Calculations on near-interface V_O, SiO2 on Si-strained Si0.75Ge0.25(001) (0.9 Å into the Si0.75Ge0.25 from interface 1, total charge 0, reaction: among the atoms of Si-Si + NH3, a step that breaks N-H and forms Si-H) with r²SCAN (remark: one path at one site in one model; a more direct path may be much lower; not checked against measurements) yield a forward reaction barrier of 0.46 eV and a reverse activation energy of 0.87 eV. Calculations on model-3 Si dangling bond (back-bonds: 2 Si, 1 O) near SiO2 on Si(001) (0.7 Å into the Si from interface 2, total charge 0, reaction: Si-H + HF → Si-F + H2) with HISS (remark: one path at one site in one model; an end point may not be fully relaxed; not checked against measurements) yield a forward reaction barrier of 1.44 eV. Calculations on a Si dangling bond (backed by three Si, a centre of the Pb family) near the interface of HfO2/SiO2/Si(110) (0.6 Å into the Si from interface 4, the lower (110) face of Si against SiO2, total charge 0, reaction: Si• + H2 → Si-H + H) with r2SCAN+rVV10 (remark: one path at one site in one model; the released atom ends up bonded, not free; the same calculation in HSE06 missed its lab check) yield a forward reaction barrier of 0.88 eV, a reverse activation energy of 0.83 eV and a reaction energy, ΔE of 0.05 eV. Calculations on a Ga dangling bond (backed by three N) near the interface of SiO2 on the polar faces of Al0.25Ga0.75N (0.6 Å into the Al0.25Ga0.75N from interface 1, the metal face, (0001), of Al0.25Ga0.75N against SiO2, total charge 0, reaction: among the atoms of Ga• + HF, a step that breaks F-H and forms Al-F and O-H) with r2SCAN+rVV10 (remark: one path at one site in one model; a more direct path may be much lower; an end point may not be fully relaxed; a doubtful saddle; no saddle lies above both ends; the climb out of an intermediate well exceeds this barrier; more than one step, with one saddle converged; not checked against measurements) yield a forward reaction barrier of 0.00 eV.